DFT-r2SCAN run on ZnK2Te2 [No. 72] finished: bulk modulus B_0 = 19 GPa
DFT-r2SCAN run on MnZn2Ga [P4/mmm] finished: bulk modulus B_0 = 91 GPa
DFT-r2SCAN run on zircon-type TbAsO4 finished: bulk modulus B_0 = 144 GPa
DFT-r2SCAN run on SrAu5 [P6/mmm] finished: bulk modulus B_0 = 104 GPa
r2SCAN+rVV10 run on CaLa2PtO6 [P21/c] finished: bulk modulus B_0 = 157 GPa
r2SCAN+rVV10 run on ZrVZn [I4/mmm] finished: bulk modulus B_0 = 113 GPa
DFT-r2SCAN run on ZrW31 [Fm-3m] finished: bulk modulus B_0 = 312 GPa
DFT-r2SCAN run on Hf5NiSb3 [P63/mcm] finished: bulk modulus B_0 = 131 GPa
DFT-r2SCAN run on TaAlO4 [No. 12] finished: bulk modulus B_0 = 202 GPa
DFT-r2SCAN run on Pb3FeMn2 [No. 65] finished: bulk modulus B_0 = 55 GPa
DFT-r2SCAN run on CrZn3N4 [No. 31] finished: bulk modulus B_0 = 169 GPa
r2SCAN+U+rVV10 run on Si2Te [No. 63] finished: bulk modulus B_0 = 38 GPa
DFT-r2SCAN run on Nb8Zn [I4/mmm] finished: bulk modulus B_0 = 170 GPa
r2SCAN+rVV10 run on Bi25O38 [No. 1] finished: bulk modulus B_0 = 50 GPa
DFT-r2SCAN run on AsTe3 [No. 166] finished: bulk modulus B_0 = 60 GPa
DFT-r2SCAN run on Cu3RuSc4 [No. 123] finished: bulk modulus B_0 = 106 GPa